Within DFT-r2SCAN, CeZn2Al2 [I4/mmm] is found to have a volume of 19.1 Å³ per atom.